Computed values

tetragonal AgAlS2 (P42/m, #84); WC (remark: doubtful: it relaxed to a cell whose proportions differ from the given one's by over 8%); electron band mass: 0.91 m0
monoclinic F2O9Pb2Ti4 (C2/m, #12), -1% isotropic strain within the (010) plane; optB88-vdW; electron band mass: 1.75 m0